Computed values

| crystal | symmetry | system | method | remark | result |
|---|---|---|---|---|---|
| amorphous 4:2:3 indium-gallium-zinc oxide | - | O atom (bonded to 3 In and 1 Zn; 3.90 Å from the defect) at an O vacancy (charge 0; the missing O was bonded to 2 In and 1 Ga; nearest metals Ga at 1.6 Å, In at 1.8 Å, In at 1.9 Å, In at 3.1 Å and Ga at 3.3 Å) | LAK on r²SCAN geometries | such values missed their lab check; a learned potential made the glass | nuclear quadrupole coupling constant C_Q of ¹⁷O 2.33 MHz |
| a-HfO₂ (6.7 OH/nm²) | - | hexanethiol adsorbed, 1.19 nm² surface unit cell, gas-phase pressure of 10 Pa | transition-state theory on rev-vdW-DF2//r²SCAN+rVV10 | not checked against measurements; one patch of a glass that a learned potential made | log10 θ_mol,eq (fractional, non-reactive) at 250 °C -4.5 |
| a-SiOCN containing 11 at.% H (Si₄₀O₄₀N₁₈C₁₀H₁₄ cell) | - | one Cl2 molecule, migration bottleneck in a single cell, within a ring of 8 Si, 1 C, 2 N and 5 O, nearest atom of the unperturbed glass 2.14 Å from the center, Cl–H the shortest contact at 2.41 Å | r²SCAN on r²SCAN+rVV10 geometries | not checked against measurements; the glass is a bond-switching model; for the intact gas, which may also react with the glass | overall permeation barrier along the optimal minimum-energy path (MEP) through the glass, referenced to the isolated gas species 0.99 eV; diffusion activation energy ED (maximum along the most favourable pathway through the glass, measured from the most stable site) 0.99 eV |
| gas-phase dissociative ionization e⁻ + HfH(NMe2) → HfH + NMe2⁺ + 2 e⁻ | - | - | ωB97M-V//ωB97X-D3(BJ) | not checked against measurements; the spin-orbit correction may lower a closed shell slightly too much; a ground state's spin is unsure; the ion is taken intact, though it has a lower isomer | minimum energy thermochemically required for the reaction at 0 K 12.83 eV |
| gas-phase dissociation SnMe3(tBu) → SnMe3 + tBu | - | - | ωB97M-V//ωB97X-D3(BJ) | not checked against measurements | BDE(0 K) 2.59 eV |
| F at an interstitial site in amorphous In-Ga-Zn oxide (In:Ga:Zn = 2:1:3 at. ratio) | - | at a site where it rests at charge -1 as a fluoride ion, with F bonded to Zn at 2.06 Å, In at 2.19 Å, Zn at 2.44 Å, In at 2.54 Å, Fermi level at the conduction band minimum, against ½F2 | DD-PBE0 | a learned potential made the glass; not checked against measurements; one site in one model | energy of formation for charge state -1 -3.28 eV |
| single gas-phase pair of neutral B and I atoms | - | head-on approach along the lowest potential curve found, at the stated c.m. energy | scalar-relativistic r²SCAN | not checked against measurements | minimum interatomic separation R_min in a collision at 1000 eV 0.4106 angstrom; minimum interatomic separation R_min in a collision at 3000 eV 0.2577 angstrom |
| single gas-phase pair of neutral Be and Ru atoms | - | minimum-energy electronic state among those found | scalar-relativistic r²SCAN | - | energy spacing of the two most stable electronic configurations identified at an interatomic distance of 1.6 Å 0.40 eV; energy spacing of the two most stable electronic configurations identified at an interatomic distance of 1.8 Å 0.29 eV |
| reaction CoH(CO)₃⁺(g) → CoH(CO)₂⁺(g) + CO(g) | - | - | ωB97M-V//ωB97X-D3(BJ) | not checked against measurements; unsure, as CCSD(T) disagrees; the double hybrid and the other functionals disagree | E_diss at 0 K 1.35 eV |
| single gas-phase pair of neutral Ne and Cl atoms | - | lowest state found, referenced to the free atoms | scalar-relativistic CCSD(T) | not checked against measurements | pair potential V(r) at r = 2.8 Å 0.017 eV |
| interstitial H near the interface of amorphous Al2O3 on amorphous SiO2 | - | 1.5 Å into the amorphous SiO2 from interface 2, bonded to 1 O at charge +1, bonded to 1 Al at charge -1 | hybrid DFT (HSE06) | one site in one model; a metastable level; the H stays a proton, with its electrons on the stack's own atoms; this method missed its lab check | (+1/0) charge transition level above the VBM of amorphous Al₂O₃ 5.31 eV; EC − Et (+1/0, a-Al₂O₃) 0.13 eV; (+1/0) charge transition level above the VBM of amorphous SiO₂ 5.79 eV; EC − Et (+1/0, a-SiO₂) 1.68 eV; (0/-1) charge transition level above the VBM of amorphous Al₂O₃ 2.71 eV; EC − Et (0/-1, a-Al₂O₃) 2.73 eV |
| pseudomorphic Ir overlayer on Nb(110) | - | - | DFT-PBEsol | the same calculation in r2SCAN+rVV10 missed its lab check on wetting | energy per atom to add ML 1, referenced to strain-free bulk metal (negative if wetting) -0.20 eV; differential formation energy per atom of monolayer 2 (reference: unstrained bulk metal) 0.75 eV; differential formation energy per atom of monolayer 3 (reference: unstrained bulk metal) 0.35 eV; difference in surface energy between the 1 ML-covered and clean substrate, film atoms referenced to the bulk metal -0.42 J m-2; −E_ads per atom for the first monolayer, relative to free atoms (positive = bound) 8.58 eV; burial energy per atom of the first monolayer, below the substrate's top layer -0.09 eV |
| a-Al₂O₃ (7.2 OH/nm²) | - | reaction Mo(cht)(CO)3 → Mo(cht)(CO)2* + CO (Mo(cht)(CO)3 = tricarbonyl(cycloheptatriene)molybdenum) at a full inhibitor layer of acetylacetone (enol) (bound by Hacac + OH* → C5H7O2* + H2O; 3.6 per nm²), less one molecule per cell,, 1.11 nm² surface unit cell | r²SCAN+rVV10 | not checked against measurements; a lower path may exist; an unconfirmed saddle; one patch of a glass that a learned potential made; the slab has a lower form | apparent barrier (transition state vs. separated reactants) 2.01 eV; activation energy Ea referenced to the adsorbed state 2.74 eV; ETS(inhibited) − ETS(uninhibited), each at its best site 1.81 eV |
| amorphous 3:1:1 indium-gallium-zinc oxide | - | In atom (bonded to 6 O; 3.62 Å from the defect) at an O vacancy holding one H (charge -1; as H on metal; the missing O was bonded to 3 In and 1 Ga; nearest metals Ga at 1.4 Å, In at 2.0 Å, In at 2.5 Å, In at 3.6 Å and Ga at 3.9 Å) | DFT (r2SCAN) | not checked against measurements; a learned potential made the glass; metals trap two of the electrons, and in HSE06 such forms are almost never as stable as charge +1; without the cell's charged background, about 0.2 eV higher per unit of positive charge; with the core hole its sign may differ | In 1s binding energy shift without final-state effects, relative to the In average in the defect-free film -0.02 eV; In 1s binding energy shift in the initial-state approximation, relative to the same atom without the defect 0.24 eV |
| Ga₂O₃ with an amorphous structure | - | Ga atom (bonded to 6 O at 1.90 to 2.20 Å), quenched, defect-free, sample ID 4 | DFT (r2SCAN) | such values missed their lab check; a learned potential made the glass | ⁷¹Ga C_Q -18.4 MHz; quadrupolar asymmetry parameter ηQ 0.59 |
| bare Mo(110) | - | reaction MoO2Cl2 → MoO2Cl* + Cl* at a full inhibitor layer of N,N-dimethylaniline (bound by PhNMe2 → C8H10N* + ½ H2; 2.0 per nm²), less one molecule per cell,, 1.54 nm² cell, gas at 10 Pa | transition-state theory on rev-vdW-DF2//r²SCAN+rVV10 | not checked against measurements; a lower path may exist; from a constrained structure, not a true saddle; its electronic state is in doubt; the top may be a constrained point on the way into the layer; with estimated vibrations | base-10 logarithm of the per-site net rate in s⁻¹ at 250 °C, assuming no competing reactions -20.3; base-10 logarithm of the per-site net rate in s⁻¹ at 400 °C, assuming no competing reactions -12.7; base-10 logarithm of the per-site net rate in s⁻¹ at 550 °C, assuming no competing reactions -7.9 |
| N2 O1 Si2 | #36 | Si monovacancy adjacent to an O antisite on the N site, q = +1 | DFT (r2SCAN) | such values missed their lab check; the frozen core may make Si's shifts 10 to 20% too large | Si 2p binding energy shift relative to defect-free bulk in the initial-state approximation (single atom 2.6 Å from the defect centre) 0.53 eV; Si 2p binding energy shift relative to defect-free bulk in the initial-state approximation (single atom 2.7 Å from the defect centre) 0.73 eV; Si 2p binding energy shift relative to defect-free bulk in the initial-state approximation (single atom 2.8 Å from the defect centre) 0.66 eV; silicon 2p initial-state core-level shift (CLS) in binding energy with respect to the pristine crystal, for the one atom with the lower value among 2 inequivalent types 3.1 Å from the center of the defect 0.73 eV; Si 2p BE(defective) − BE(pristine), initial state only, single atom, higher-valued of 2 kinds of site at 3.1 Å from the defect centre 1.21 eV; Si 2p binding energy shift relative to defect-free bulk in the initial-state approximation (single atom 3.3 Å from the defect centre) 1.23 eV |
| (110)-oriented rutile TiO₂ with a bare surface | - | ligand transfer O* + SO2Cl2 → O-SO2Cl* + Cl*, which hands Cl to a top Ti atom (originally bonded to 5 O), surface unit cell of 1.15 nm² | RPBE//r²SCAN+rVV10 | not checked against measurements; sensitive to the slab's thickness | initial-state adsorption energy E_ads (negative values indicate binding) 0.26 eV; reaction energy from the separated reactants to the product -0.76 eV |
| single gas-phase pair of neutral C and Re atoms | - | CM-frame energies, classical scattering off the repulsive wall of the lowest electronic state found | scalar-relativistic r²SCAN | not checked against measurements | momentum transfer cross-section σmt at a collision energy of 100 eV 2.58 Å²; momentum transfer cross-section σmt at a collision energy of 300 eV 1.58 Å²; momentum transfer cross-section σmt at a collision energy of 1000 eV 0.794 Å²; momentum transfer cross-section σmt at a collision energy of 3000 eV 0.372 Å² |
| the gas-phase ion-pair formation e⁻ + AsH2(NCO) → AsH2⁺ + NCO⁻ + e⁻ | - | - | B2GP-PLYP-D3(BJ)//ωB97X-D3(BJ) | not checked against measurements | minimum energy thermochemically required for the reaction at 0 K 9.02 eV |
| tetragonal (P42/nmc) Hf0.5Zr0.5O2 with Sc on 6.25% of the cation sites and F on 3.12% of the anion sites | - | stress-free, one quasi-random Hf15Zr15Sc2O62F2 cell | HSE06 on r²SCAN+rVV10 geometries | not checked against measurements | ΔE_HOMO relative to the polar Pca2_1 phase, aligned at the anions -0.14 eV; anion-aligned conduction band edge, with the polar Pca21 phase's conduction band edge as zero 0.11 eV |
| Co(tmeda)Cl2 adsorbed on Al/Co-terminated CoAl(110) | - | tmeda: tetramethylethylenediamine | optB88-vdW//rev-vdW-DF2 | the same calculation in rev-vdW-DF2 missed its lab check; some starts fell apart, so it may be short-lived | ΔE_ads (negative for stable adsorption) -2.04 eV; reaction energy of formation from solid cobalt and the gases CH₄, NH₃, HCl and H₂ 2.79 eV |
| system of two uncharged P atoms in free space | - | CM-frame energies, classical scattering off the repulsive wall of the lowest electronic state found | scalar-relativistic r²SCAN | not checked against measurements | momentum transfer cross-section σmt at a collision energy of 100 eV 3.02 Å²; momentum transfer cross-section σmt at a collision energy of 300 eV 1.60 Å²; momentum transfer cross-section σmt at a collision energy of 1000 eV 0.727 Å²; momentum transfer cross-section σmt at a collision energy of 3000 eV 0.298 Å² |
| (101̄0) 180° domain wall in R3c LiNbO₃ | - | X wall with the lattice strained -2% along both directions normal to the polar axis | DFT (r2SCAN) | - | tanh-profile domain wall width, 2ξ 1.9 angstrom |
| tetragonal P42/nmc ZrO₂ with Be substituting 3.12% of the cation sites and charge-compensating vacancies on 1.56% of the O sites | - | epitaxially strained to the (111) plane of the polar phase at +2% biaxial strain, in its own lowest-energy orientation, single Zr₃₁BeO₆₃ SQS | r²SCAN+rVV10 | this method missed its lab check; the tetragonal cell is distorted, and is tetragonal only on average | average clamped static dielectric constant 32.7; zero-frequency out-of-plane permittivity, strain-clamped, with the fourfold axis roughly 55° from the film normal 25.8; smallest principal value of εr^S (static) 20.2; intermediate principal low-frequency dielectric constant at constant strain, ionic plus electronic 30.8; largest principal low-frequency dielectric constant, clamped (fixed strain) 47.2 |
| conversion of adsorbed Ir(CH₂CHCH₂)(CO)₃ and adsorbed hydrogen into adsorbed Ir(CO)₃ and adsorbed CH₃CHCH₂ on Al/Ir-terminated IrAl(110) | - | - | rev-vdW-DF2 | this method puts whole depositions too far uphill | ΔE of reaction with adsorbates at infinite separation -0.20 eV |
| aqueous-phase conversion of [Ce(OH)₃(H₂O)₄]⁺ to [Ce(OH)₄(H₂O)₂] with release of H₂O and H⁺ | - | - | PBE0-D3(BJ)/SMD//B3LYP-D4 with 12 explicit outer waters | the same calculation in ωB97M-V/SMD missed its lab check; the method's mean absolute error on like measurements is 2.2 log units | pK_a at 25 °C 8.6 |
| β-Si₃N₄(0001) surface with 6.0 NH₂/nm² and 6.0 NH/nm² | - | reaction N-H* + Ru(EtCp)2 → N-Ru(EtCp)* + EtCpH (first ligand exchange), surface cell area 1.50 nm² | rev-vdW-DF2//r²SCAN+rVV10 | not checked against measurements | binding energy before reaction (negative if bound) -0.64 eV; reaction energy from separated reactants to separated products 1.93 eV; best-site reaction energy including product desorption, from separated reactants to separated products (best of the sites found) 1.86 eV; reaction energy from separated reactants to adsorbed products, before desorption 1.57 eV; desorption energy of the volatile product 0.36 eV |
| dissociation of adsorbed CH₃CNHCH₂ into adsorbed CH₃CNHCH and H on Ru(101̄5) | - | - | harmonic transition-state theory on RPBE//rev-vdW-DF2 | - | log10 of the rate constant of the forward reaction in s⁻¹ at 200 °C 6.0; log10 of the rate constant of the forward reaction in s⁻¹ at 300 °C 7.3; log10 of the rate constant of the forward reaction in s⁻¹ at 400 °C 8.2; log10(k_rev/s⁻¹) at 300 °C, per site at unit coverages 6.0 |
| ZrO₂ in the monoclinic P21/c structure, Al content 6.25% of cation sites, oxygen-vacancy content 1.56% compensating and 3.12% uncompensated, per oxygen site | - | σ = 0, single SQS configuration, Zr₃₀Al₂O₆₁ | DFT (r2SCAN) | not checked against measurements | average clamped static dielectric constant 19.4; mean electronic dielectric constant 5.25; smallest principal value of εr^S (static) 16.1; intermediate principal low-frequency dielectric constant at constant strain, ionic plus electronic 20.1; largest principal low-frequency dielectric constant, clamped (fixed strain) 22.2 |
| polar o-Hf₀.₅Zr₀.₅O₂ with 3.12% of the cations replaced by Mg and 1.56% of the O sites left vacant as compensation | - | epitaxially strained to the (001) plane of the polar phase at -2% biaxial strain, in its own lowest-energy orientation, single Zr₁₆Hf₁₅MgO₆₃ SQS | r²SCAN+rVV10 | not checked against measurements | smallest of the three pseudocubic lattice parameters 4.937 angstrom; intermediate edge length of the pseudocubic cell 5.137 angstrom; length of the longest pseudocubic cell edge 5.264 angstrom |
| Pt(CO)₂(OH₂)(g) dissociating to Pt(CO)₂(g) and H₂O(g) | - | - | ωB97M-V//ωB97X-D3(BJ) | not checked against measurements | BDE(0 K) 0.09 eV |